According to optB88-vdW//rev-vdW-DF2, OH on the (110) surface of molybdenum precovered with 1.8 CH2CHCHCH2 species per nm² (cell cross-section 1.12 nm^2) (remark: the same calculation in rev-vdW-DF2 missed its lab check on clean surfaces; the layer has a lower arrangement that the search missed) has an E_f (vs. H2O(g), H2(g)) of -1.36 eV and a weakening of adsorption relative to the clean surface (positive if weaker) of 0.11 eV. At the r²SCAN+rVV10 level, a shorted capacitor of polar (Pca21) Hf0.5Zr0.5O2 (111) between Ru(0001) electrodes (6 cation planes thick, ordered alloy, hcp Ru strained to fit the film, abrupt single-domain model, polarization counted from cubic fluorite, with W in place of the metal of the electrode's first plane at its top interface, polarized away from the top interface) (remark: not checked against measurements) shows a film-center-to-bulk ratio of out-of-plane polarization of 115 %. At the r²SCAN+rVV10 level, a short-circuited capacitor of tetragonal P4mm PbZr0.5Ti0.5O3(001) with Ir-terminated IrAl(001) electrodes (17 cation planes thick, ending in PbO, ordered alloy, CsCl-type IrAl strained to fit the film, abrupt single-domain model) (remark: not checked against measurements) shows a minimum principal strain of the electrode matched to the film (tensile positive) of -5.7 % and a maximum in-plane principal strain applied to the electrode to match the film (positive for tension) of -5.7 %. At the r²SCAN+rVV10 level, the band of the symmetric N-H stretch of NH2 bonded to Hf (the higher in wavenumber of 2 such; one mode per cell) at the reacting site after the step N-HfCl2(NH2)* + NH3 → N-HfCl(NH2)2* + HCl (earlier: HfCl4 binds at N-H and loses Cl as HCl, then NH3 replaces the grafted group's Cl with NH2, releasing HCl) on β-Si3N4(0001) with 6.0 NH2 and 6.0 NH per nm² (1.5 nm² cell) (remark: the product may have lower forms) shows an average interatomic distance in the bonds that stretch of 1.012 Å and a Cartesian harmonic force constant k coupling the two atoms along their bond of 41.7 eV/Å². At the rev-vdW-DF2 level, the reaction AlH(acac)* → Al(acac)* + H* on Al-terminated NiAl(100) (acac: acetylacetonate) (remark: this method puts whole depositions too far uphill) shows a reaction energy relative to isolated adsorbed species, without coadsorbate interactions of 0.25 eV. According to r²SCAN, an O atom (bonded to 1 In and 3 Zn; 3.29 Å from the defect) at an O vacancy (charge +2; the missing O was bonded to 2 In and 1 Zn; nearest metals Zn at 2.1 Å, In at 2.5 Å, In at 2.5 Å, Zn at 2.6 Å and In at 3.4 Å) in a-InZnO (In:Zn = 5:1) (remark: not checked against measurements; a learned potential made the glass; without the cell's charged background, about 0.2 eV higher per unit of positive charge; with the core hole its sign may differ) has an O 1s binding energy shift without final-state effects, relative to the O average in the defect-free film of 0.14 eV and an initial-state ΔBE(O 1s) vs. the same atom without the defect of -0.10 eV. According to r²SCAN+rVV10//rev-vdW-DF2, c-[C(O)CCH2CHCHCHCHCH]* + O* → c-[C(O)CCH2CHCHCCHCH]* + OH* on Rh(100) (remark: the same calculation in rev-vdW-DF2 missed its lab check; a lower path, on which other bonds change too, may exist) has a barrier height from the separately adsorbed reactants of 1.45 eV. According to optB88-vdW on rev-vdW-DF2 geometries, an ordered monolayer of the amine C4H11N (R-NH2 → RNH2*, R = butyl) on clean Pd(111) (5.09 × 10¹⁴ molecules/cm², 1 per cell) (remark: not checked against measurements; r2SCAN+rVV10's magnetism here may be an artefact; noisy by about 0.05 eV) has a work function of the surface without the monolayer of 5.59 eV. According to rev-vdW-DF2//r²SCAN+rVV10, SiMe3(NHSiMe3) adsorbed on bare hexagonal La2O3(0001) (molecular adsorption, coverage 0.83 nm⁻²) (remark: not checked against measurements) has an adsorption energy, defined as E(adsorbate/surface) − E(surface) − E(free adsorbate) of -0.66 eV. According to r²SCAN, an O atom (bonded to 1 In and 3 Zn; 3.86 Å from the defect) at an O vacancy holding one H (charge -1; as H on metal; the missing O was bonded to 1 In and 3 Zn; nearest metals Zn at 1.3 Å, In at 2.0 Å, Zn at 2.1 Å, Zn at 2.3 Å and Zn at 3.1 Å) in a-InZnO (In:Zn = 1:3) (remark: such values missed their lab check; a learned potential made the glass; it may ionize in a larger cell; metals trap two of the electrons, and in HSE06 such forms are almost never as stable as charge +1) has a ¹⁷O QCC (C_Q) of 3.03 MHz and an EFG asymmetry parameter η of 0.54. At the PBEsol ΔSCF on r²SCAN+rVV10 geometries level, a Hf atom (in C4H12HfN2; bonded to 2 N, and to 3 O of the surface) of the adsorbed product of the step Hf(NMe2)3* → Hf(NMe2)2* + NMe2* (earlier: Hf(NMe2)4 dissociates at its bond to NMe2) on clean (-111) face of HfO2 in the monoclinic phase (adsorbed at an areal density of 0.76/nm²) (remark: its lab check passed, but had no case like this; its calibration, in a metal, may not carry over; the product may have lower forms; less sure for a transition metal in a compound) shows a Hf 4f7/2 BE (vs. E_vac of the adsorbate-free surface, one-point calibration to experiment) of 20.54 eV. According to r²SCAN, the complex formed by a titanium dopant on an aluminum site and hydrogen in an interstitial position in wurtzite aluminum nitride in P63mc (total magnetization (μB): 0 for q = 0, 1 for q = -1) (remark: such energies were too low in their lab check) has an Eem^vert (e⁻ capture, initial q = 0) of 0.38 eV, a vertical electron photoionization energy of the defect in charge state -1 of 1.81 eV, a vertical emission energy for recombination of a valence band hole with the defect in charge state -1 of 3.10 eV and an E_abs for hole photoemission to the valence band from q = 0 (vertical) of 4.53 eV. At the r²SCAN level, a scandium dopant on a zirconium site in HZO (HfZrO4) in Cmmm shows a nearest-neighbor Sc-O distance (charge state 0) of 2.05 Å and a Sc displacement from the ideal lattice site, charge state 0 of 0.11 Å. According to r²SCAN with HSE06 band edges + a hydrogenic model with r²SCAN's band mass, a carbon dopant on a phosphorus site in InAl3P4 (indium aluminum phosphide) in P-43m (chemically ordered alloy, growth conditions giving the lowest formation energy, Δμ(C) = 0 eV, Δμ(P) = -0.76 eV with respect to elemental C and P) (remark: not checked against measurements) has a defect formation energy of the 0 charge state for EF at the valence band edge of 2.65 eV. According to HSE06, Y_Mo with an adjacent Se vacancy in freestanding single-layer 2H-MoSe2 has a stable charge state at midgap Fermi level of -1 e, a maximum stable charge state of 0.00 e and a lower end of the range of stable charges of -2 e. At the HSE06 level, a beryllium dopant on an yttrium site in rhombohedral yttrium oxyfluoride (remark: the carriers may be the host's own; a charge may not be stable; not checked against measurements) shows a most positive stable charge state of 3 e. At the r²SCAN level, an ordered alloy with Si on 1 of 16 Ge sites in germanium (Ge) in Fd-3m (R3m Ge15Si cell, zero net charge, [111] tensile loading, transverse and shear stresses relaxed) shows a volume strain εV in tension at ε = 1% of 0.6 %, a volume strain εV in tension at ε = 2.5% of 1.8 %, a volume strain εV in tension at ε = 5% of 3.7 %, a volume strain εV in tension at ε = 7.5% of 5.7 %, a volume strain εV in tension at ε = 10% of 7.8 % and a volume strain εV in tension at ε = 12.5% of 10.1 %. At the HSE06 on r²SCAN geometries level, an O atom (bonded to 4 In; 3.61 Å from the defect) at interstitial H (charge +1; as a hydroxyl; nearest metals Ga at 2.5 Å, In at 2.5 Å, In at 2.6 Å, In at 2.6 Å and In at 3.1 Å) in a-InGaO (In:Ga = 3:1) (remark: such values missed their lab check; a learned potential made the glass) shows a ¹⁷O QCC (C_Q) of 2.98 MHz. According to r²SCAN, the complex formed by a chlorine dopant on a selenium site and a vacancy on the selenium sublattice in 2H-tungsten diselenide (2H polytype, at the measured lattice, charge +1, C3v symmetry, local vibrational mode: the only one) (remark: may lie within the host's longitudinal optical band) has a fractional contribution of the defect's chlorine atom to the kinetic energy of the mode of 0.56, a kinetic energy fraction of the mode localised on the largest contributor of the 3 W neighbours at 2.43 Å from the defect Cl of 0.06, a fraction of the mode's kinetic energy on a W atom 2.43 Å from the defect's Cl atom (2nd largest fraction among 3 such atoms) of 0.06, a squared amplitude of the normalised mass-weighted eigenvector on a W atom 2.43 Å from the defect Cl, 3rd largest of 3 such values of 0.06 and an angle between the c axis and the displacement of the defect Cl atom of 0 °. At the ωB97M-V/C-PCM//B3LYP-D4 level, the F⁻-mediated aqueous scission of the Si-Ge bond in Si(OSiH3)2(GeH3)-GeH3, modelling SiGe capped by its native oxide (3 added explicit waters, c(etchant) = 1 mol/L, along the associative path) (remark: this method missed its lab check; ωB97M-V's barriers for Ge and SiGe are far above those from measured etch rates) shows a ΔG‡(25 °C, largest rise from reactants or any earlier minimum) of 31.1 kJ/mol and a log10 k (Eyring, per bond, k in s⁻¹, 25 °C, 1 M etchant) of 7.3. According to r²SCAN on HSE06 geometries, an osmium dopant on a zirconium site in monoclinic zirconia (charge 0, spin 1, about C1 symmetry, nucleus: O with 1 Os at 1.92 Å and 2 Zr at 2.08 to 2.22 Å, 1.92 Å from the atom with the most spin) has a nuclear quadrupole coupling constant of ¹⁷O of -3.44 MHz and a ∫(ρ↑ − ρ↓) dV over the atom's Voronoi cell of 0.166 electrons. According to r²SCAN, Al on Si's site at the perfect screw dislocation in silicon carbide (SiC) in F-43m (Burgers vector 1/2⟨110⟩, line along ⟨110⟩, core structure: glide set, reconstructed with a double period, one defect per 12.3 Å of line) (remark: this method missed its lab check in Si) has a dislocation binding energy for a Fermi level 0.28 eV above the valence band maximum, positive if attractive of 1.03 eV and a dislocation binding energy for a Fermi level 1.72 eV above the valence band maximum, positive if attractive of 0.55 eV. According to r²SCAN, vacant O site near the boundary between non-crystalline La2O3 and non-crystalline SiO2 (1.8 Å into the amorphous La2O3 from interface 1, total charge 0, reaction: the O vacancy + H2 → 2 H on its cations) (remark: one path at one site in one model; the top is that of the reactants' approach, before the bond breaks; the products have a lower arrangement; a lower spin state wasn't relaxed; not checked against measurements) has a reverse reaction barrier of 2.47 eV. At the r²SCAN level, an O atom (bonded to 4 In; 3.51 Å from the defect) at interstitial H (charge +1; as a hydroxyl; nearest metals Zn at 2.4 Å, In at 2.6 Å, Zn at 2.8 Å, In at 2.9 Å and In at 2.9 Å) in a-InZnO (In:Zn = 2:1) (remark: not checked against measurements; a learned potential made the glass; without the cell's charged background, about 0.2 eV higher per unit of positive charge; with the core hole its sign may differ) shows an O 1s binding energy shift without final-state effects, relative to the O average in the defect-free film of -0.25 eV and an initial-state ΔBE(O 1s) vs. the same atom without the defect of 0.12 eV. At the HSE06 ΔSCF on r²SCAN+rVV10 geometries level, a Cl atom (in C3H7Cl2Si; bonded to Si) of reacted Si(nPr)Cl3 (split into C3H7Cl2Si (on Cu and O) and Cl (on Cu)) on bare Cu2O(111) (coverage 0.81 per nm²) (remark: not checked against measurements; another termination may be more stable; the surface is metastable, as it has a lower form; includes a rearrangement of the slab; other products may be lower) shows a Cl 2p3/2 core-level binding energy shift relative to Cl bonded to Si in Si(nPr)Cl3 vapor of -0.81 eV. According to r²SCAN on HSE06 geometries, the complex formed by a fluorine dopant on an oxygen site and an yttrium dopant on a titanium site in anatase (titanium dioxide) (charge +1, spin 1/2, about C2v symmetry, nucleus: F with 2 Ti at 2.16 to 2.18 Å and 1 Y at 2.22 Å, part of the defect, 4.55 Å from the atom with the most spin) (remark: a lower, rearranged state exists; in a test radical the isotropic part was over 25% off the all-electron value) has an isotropic ¹⁹F hyperfine coupling constant of -4.26 MHz and an anisotropic ¹⁹F hyperfine constant b (A∥ = a + 2b) of -0.19 MHz. At the r²SCAN+rVV10 level, a single Co adatom on bare bixbyite In2O3(111) (incl. any reaction with the surface) (remark: this method missed its lab check; it reacts with the surface, and a lower structure may well be missing) shows an Eb = E_slab + E_atom − E_slab+atom of 3.41 eV. At the DD-RSH-CAM level, a scandium dopant on an aluminum site in Al7BN8 in Cm (atomically ordered alloy, substitution at the 4b Wyckoff site, 4 neighbouring N atoms, average site–N distance 1.90 Å) (remark: this charge state isn't settled) shows a nearest-neighbor Sc-N distance (charge state +4) of 1.99 Å, a Sc displacement from the ideal lattice site, charge state +4 of 1.10 Å, a nearest-neighbor Sc-N distance (charge state +3) of 1.98 Å and a Sc displacement from the ideal lattice site, charge state +3 of 0.94 Å. According to PBEsol on r²SCAN geometries, dissolved Pt in rhodium silicide (RhSi) in Pnma (Δμi ≤ 0 and vacancy E_f ≥ 0 as the only bounds on the rich limits, no limits from other compounds) (remark: the same calculation in r2SCAN missed its lab check) has an activation energy for Rh-vacancy-mediated diffusion at equilibrium under Rh-rich conditions, referenced to the most stable site of 5.72 eV and an activation energy for Rh-vacancy-mediated diffusion at equilibrium under Si-rich conditions, referenced to the most stable site of 3.95 eV. At the HSE06 level, interstitial Si near the interface of SiO2 on Si3N4 (2.3 Å into the amorphous Si3N4 from interface 1, bonded to 2 N at charge +2, bonded to 1 N + 3 Si at charge -2, Fermi level at the VBM of amorphous Si3N4, against Si) (remark: one site in one model; includes a wider rearrangement of the stack; not checked against measurements) shows a formation energy of the -1 charge state of 5.59 eV. According to PBEsol, the band of the Si-H stretch of SiH bonded to three Si (one mode per cell) at the reacting site before the step Cl* + H* → HCl(g) (at neighbouring atoms of two dimers in one row (Si-Cl and Si-H)) on otherwise clean Si0.75Ge0.25(001)-2×1 (supercell cross-section 2.4 nm²) (remark: not checked against measurements; rough, from few k-points) has an absolute IR intensity A per cell (E ∥ surface, both directions summed) of 7.7 km/mol. According to RPBE//r²SCAN+rVV10, the reaction Cl* + H* → HCl(g) (recombinative desorption) at neighbouring atoms of two dimers in one row (Si-Cl and Si-H) on otherwise clean Si(001)-2×1, with one Sb atom in the nearest like top site that isn't bonded to the site (2.36 nm² cell) (remark: not checked against measurements) has a ΔE to the non-interacting products (reaction energy) of 2.10 eV.